Simulation summary

crystal, case, functional, remark, BE(Cl 2p3/2) relative to the Fermi edge with single-line experimental calibration [eV]
clean Pt(111), "Cl atom (bonded to 3 Pt of the surface) of the adsorbed product of the step TaCl5 → TaCl4* + Cl*, surface concentration Γ = 0.94 nm⁻²", RPBE ΔSCF on r2SCAN+rVV10 geometries, "its lab check passed, but had no case like this; the program warned about the relaxation's electronic state; the product may have lower forms", 198.48